Within PBEsol, Ru2LaB2 [Fddd] (remark: without LO-TO splitting) is found to have a highest phonon wavenumber at q = 0 (without LO–TO splitting) of 744 cm-1.
Within EAM (force field), Cu2PtCo [P4mm] (remark: without LO-TO splitting) is found to have a highest phonon wavenumber at q = 0 (without LO–TO splitting) of 275 cm-1.
CrV2Ti [P4/mmm] was studied in PBEsol (remark: without LO-TO splitting), where its highest phonon wavenumber at q = 0 (without LO–TO splitting) equals 281 cm-1.
VPd7 [I4/mmm] was studied in SevenNet-l3i5 (machine-learned potential) (remark: without LO-TO splitting), where its highest phonon wavenumber at q = 0 (without LO–TO splitting) equals 221 cm-1.